Formula, Symmetry, Theory, Result
CdCu₂GeTe₂S₂, Fmm2, r²SCAN, elastic stiffness C44 31.8 GPa; elastic stiffness C55 30.9 GPa; elastic stiffness C66 14.9 GPa
Cs3TeSe, P-6, r2SCAN+rVV10, elastic stiffness C11 20.7 GPa; elastic stiffness C12 11.4 GPa; elastic stiffness C13 10.9 GPa; elastic stiffness C33 21.9 GPa; elastic stiffness C44 8.7 GPa